Simulation summary

formula, space group, case, theory, remark, result
HNiTe2, "Pmn2_1, No. 31", -, rev-vdW-DF2, doubtful, 589 nm extinction coefficient 2.586
CuHg2AlTe4, "Pmn2_1, No. 31", -, DFT (r2SCAN), doubtful: two programs disagree under PBEsol, 589 nm extinction coefficient 1.139
Ag2Bi2ZrO4Se2, I4/mmm, +0.75% biaxial strain in the (001) plane, hybrid DFT (HSE06), doubtful, 589 nm extinction coefficient 0.192
SbAs3Se2Te4, "Pm, No. 6", -, rev-vdW-DF2, doubtful, 589 nm extinction coefficient 6.518
Ba2Y2O5, P21/c, on the lattice of Ba2Bi2O5, hybrid DFT (HSE06), -, 589 nm extinction coefficient 0.000
Ru2BiO6, "P-31m, No. 162", +3% biaxial strain in the (0001) plane, DFT (PBEsol), doubtful: two programs disagree under PBEsol, 589 nm extinction coefficient 0.799
YLuN2, "P-3m1, No. 164", at 8 GPa, DFT (PBEsol), doubtful, 589 nm extinction coefficient 1.132
KBaHgSb, P42/mmc, -, DFT (PBEsol), doubtful, 589 nm extinction coefficient 3.326
Co5Pt4, "I4/mmm, No. 139", -, DFT (PBEsol), doubtful: two programs disagree under PBEsol, 589 nm extinction coefficient 4.838
AlB2-type HfB2, P6/mmm, -, DFT (PBEsol), doubtful: two programs disagree under PBEsol, 589 nm extinction coefficient 3.055; optical constant n at 193 nm 2.079; 193 nm extinction coefficient 1.858
BeHg3S4, P-43m, at 2 GPa, hybrid DFT (HSE06), "doubtful: the k-mesh, or the interpolation on it, may be too coarse", 589 nm extinction coefficient 0.234
Cr, Im-3m, -0.5% biaxial strain in the (001) plane, DFT (PBEsol), doubtful: two programs disagree under PBEsol, 589 nm extinction coefficient 4.197; 193 nm extinction coefficient 1.855